First-principles data

Calculations on 6-layer WS₂ in AbA BcB AbA CaC AbA BcB stacking (stacking sequence read from the bottom up, capital letters denote anions) with rev-vdW-DF2 with spin-orbit coupling (remark: not checked against measurements) yield a valence band edge E_v at the zone centre relative to the vacuum above the top surface of -5.395 eV, a layer 1 character of the valence-band maximum (bottom layer = 1) of 8 %, a layer 2 character of the valence-band maximum (bottom layer = 1) of 33 %, a layer 3 character of the valence-band maximum (bottom layer = 1) of 31 %, a layer 4 character of the valence-band maximum (bottom layer = 1) of 17 % and a layer 5 character of the valence-band maximum (bottom layer = 1) of 9 %.
Calculations on 2D SiGeSe₂ (SnS prototype), top Si+Se, bottom Ge+Se (optimized from a polar starting geometry) with PBEsol with spin-orbit coupling (remark: not checked against measurements; another form is lower than the polar one) yield a minus the ionization energy referenced to the upper vacuum level, with the VBM 0.75 of the way from Γ toward X of -4.271 eV and a conduction band edge at a fraction 0.81 of the path from Γ to Y with respect to the vacuum level above the slab of -3.702 eV.
Calculations on a bilayer of MoSiGeN4 (N-Si-N-Mo-N-Ge-N from the bottom) in AbBcBbA BaAcAaB stacking (sites lettered from the bottom, anions in capitals) with r2SCAN+rVV10 (remark: not checked against measurements) yield a valence band edge E_v at the zone centre relative to the vacuum above the top surface of -5.808 eV, a layer 1 character of the valence-band maximum (bottom layer = 1) of 2 %, a layer 2 character of the valence-band maximum (bottom layer = 1) of 98 %, a conduction band minimum at K relative to the top vacuum level of -4.928 eV, a projected weight of the lowest-energy conduction band state on layer 1 from the bottom of 100 % and a projected weight of the lowest-energy conduction band state on layer 2 from the bottom of 0.00 %.
With r2SCAN+rVV10, we obtain for a parallel bilayer of GaSe in AbbA BccB stacking (at +4% biaxial strain, sites lettered from the bottom, anions in capitals) (remark: not checked against measurements) a VBM relative to the vacuum level above (at 0.15 of the way from Γ to K) of -5.605 eV, a layer 1 character of the valence-band maximum (bottom layer = 1) of 50 %, a layer 2 character of the valence-band maximum (bottom layer = 1) of 50 %, a CBM energy at the Γ point referenced to the top-surface vacuum level of -4.468 eV, a projected weight of the lowest-energy conduction band state on layer 1 from the bottom of 49 % and a projected weight of the lowest-energy conduction band state on layer 2 from the bottom of 51 %.
Calculations on a bilayer of GaSe-type Ga2SSe (S-Ga-Ga-Se from the bottom) in AbbA CbbC stacking (sites lettered from the bottom, anions in capitals) with optB86b-vdW (remark: not checked against measurements) yield an absolute VBM position (referenced to the vacuum above) of -5.597 eV and a conduction-band minimum (CBM) measured from the upper-surface vacuum level of -3.946 eV.
Calculations on a SnSSe (Se-Sn-S from the bottom) on PtSe₂ bilayer in AbC BcA stacking (stacking sequence read from the bottom up, capital letters denote anions, lattice-matched by strain) with rev-vdW-DF2 with spin-orbit coupling (remark: not checked against measurements) yield a VBM relative to the vacuum level above (at 0.31 of the way from Γ to K) of -5.924 eV, a layer 1 character of the valence-band maximum (bottom layer = 1) of 82 %, a layer 2 character of the valence-band maximum (bottom layer = 1) of 18 %, a CBM at M vs. vacuum (top surface) of -5.608 eV, a projected weight of the lowest-energy conduction band state on layer 1 from the bottom of 5 % and a projected weight of the lowest-energy conduction band state on layer 2 from the bottom of 95 %.
Calculations on a bilayer of BiTeBr (Te-Bi-Br from the bottom) in AbC AbC stacking (sites lettered from the bottom, anions in capitals) with r2SCAN+rVV10 (remark: not checked against measurements) yield a VBM relative to the vacuum level above (at 0.24 of the way from Γ to K) of -6.752 eV, a layer 1 character of the valence-band maximum (bottom layer = 1) of 5 %, a layer 2 character of the valence-band maximum (bottom layer = 1) of 95 %, a CBM energy at the Γ point referenced to the top-surface vacuum level of -5.556 eV, a projected weight of the lowest-energy conduction band state on layer 1 from the bottom of 93 % and a projected weight of the lowest-energy conduction band state on layer 2 from the bottom of 7 %.
With rev-vdW-DF2, we obtain for a parallel heterobilayer of MgBr₂ on ZrSe₂ with AbC AbC stacking (stacking sequence read from the bottom up, capital letters denote anions, lattice-matched by strain) (remark: not checked against measurements) an absolute VBM position (referenced to the vacuum above) of -5.668 eV and a conduction-band minimum (CBM) measured from the upper-surface vacuum level of -5.181 eV.
Calculations on parallel-stacked bilayer CaCl₂ of CdI₂ type with AbC–BcA layer sequence (stacking sequence read from the bottom up, capital letters denote anions) with HSE06 on r2SCAN+rVV10 geometries (remark: not checked against measurements) yield a VBM relative to the vacuum level above (at 0.19 of the way from Γ to K) of -8.989 eV, a layer 1 character of the valence-band maximum (bottom layer = 1) of 50 %, a layer 2 character of the valence-band maximum (bottom layer = 1) of 50 %, a CBM at M vs. vacuum (top surface) of -1.908 eV, a projected weight of the lowest-energy conduction band state on layer 1 from the bottom of 50 % and a projected weight of the lowest-energy conduction band state on layer 2 from the bottom of 50 %.
With r2SCAN+rVV10, we obtain for a bilayer of BiTeI (I-Bi-Te from the bottom) on BiTeI (Te-Bi-I from the bottom) in AbC AbC stacking (stacking sequence read from the bottom up, capital letters denote anions) (remark: not checked against measurements) a VBM relative to the vacuum level above (at 0.24 of the way from Γ to K) of -5.782 eV, a layer 1 character of the valence-band maximum (bottom layer = 1) of 50 %, a layer 2 character of the valence-band maximum (bottom layer = 1) of 50 %, a CBM energy at the Γ point referenced to the top-surface vacuum level of -4.046 eV, a projected weight of the lowest-energy conduction band state on layer 1 from the bottom of 50 % and a projected weight of the lowest-energy conduction band state on layer 2 from the bottom of 50 %.
Calculations on SnSSe stacked AbC AcB on a HfSe₂ layer, its Se side down and S side up (Se-Sn-S) (stacking sequence read from the bottom up, capital letters denote anions, lattice-matched by strain) with optB86b-vdW (remark: not checked against measurements) yield an absolute VBM position (referenced to the vacuum above) of -5.955 eV and a conduction-band minimum (CBM) measured from the upper-surface vacuum level of -5.582 eV.
With optB86b-vdW, we obtain for a bilayer of PtSSe (Se-Pt-S from the bottom) on PtS2 in AbC AbC stacking (sites lettered from the bottom, anions in capitals, strained to a common lattice) (remark: not checked against measurements) an absolute VBM position (referenced to the vacuum above) of -6.162 eV and a conduction-band minimum (CBM) measured from the upper-surface vacuum level of -5.356 eV.
With r2SCAN+rVV10, we obtain for AbA-BcB-AbA-BcB-CaC-BcB-stacked 6L MoS₂ (stacking sequence read from the bottom up, capital letters denote anions) (remark: not checked against measurements) a valence band edge E_v at the zone centre relative to the vacuum above the top surface of -5.502 eV, a layer 1 character of the valence-band maximum (bottom layer = 1) of 1 %, a layer 2 character of the valence-band maximum (bottom layer = 1) of 7 %, a layer 3 character of the valence-band maximum (bottom layer = 1) of 17 %, a layer 4 character of the valence-band maximum (bottom layer = 1) of 33 % and a layer 5 character of the valence-band maximum (bottom layer = 1) of 34 %.
With optB86b-vdW, we obtain for a bilayer of GaSe-type Ga2SeTe (Se-Ga-Ga-Te from the bottom) in AbbA BccB stacking (stacking sequence read from the bottom up, capital letters denote anions) (remark: not checked against measurements) an absolute VBM position (referenced to the vacuum above) of -4.974 eV and a conduction-band minimum (CBM) measured from the upper-surface vacuum level of -4.081 eV.
Calculations on a bilayer of SnSSe (S-Sn-Se from the bottom) on SnS2 in AbC BcA stacking (sites lettered from the bottom, anions in capitals, strained to a common lattice) with rev-vdW-DF2 with spin-orbit coupling (remark: not checked against measurements) yield a valence band edge E_v at the zone centre relative to the vacuum above the top surface of -5.902 eV, a layer 1 character of the valence-band maximum (bottom layer = 1) of 0.00 %, a layer 2 character of the valence-band maximum (bottom layer = 1) of 100 %, a CBM at M vs. vacuum (top surface) of -5.429 eV, a projected weight of the lowest-energy conduction band state on layer 1 from the bottom of 40 % and a projected weight of the lowest-energy conduction band state on layer 2 from the bottom of 60 %.
Calculations on monolayer PtSe2 on a polar monolayer of CuBiP2S6 (√3×√3 on 1×1 cells, rotated by 30°, the polar layer strained to fit, the polar layer's dipole away from PtSe2, which lies on its side without the Cu) with r2SCAN+rVV10 (remark: not checked against measurements) yield a valence band maximum relative to the vacuum above (at 0.27 of the way from Γ to M in the supercell's folded zone) of -5.962 eV, a layer 1 character of the valence-band maximum (bottom layer = 1) of 3 %, a layer 2 character of the valence-band maximum (bottom layer = 1) of 97 %, a conduction band minimum relative to the vacuum above (at 0.71 of the way from Γ to K in the supercell's folded zone) of -4.399 eV, a projected weight of the lowest-energy conduction band state on layer 1 from the bottom of 9 % and a projected weight of the lowest-energy conduction band state on layer 2 from the bottom of 91 %.